{"formula": "Ga₂PSb", "sg": "P4̄m2, No. 115", "case": "+3% biaxial strain in the (001) plane, other dimensions held", "xc": "DFT-PBEsol", "remark": "without LO-TO splitting", "highest-frequency Γ mode without LO–TO splitting [cm^-1]": 299}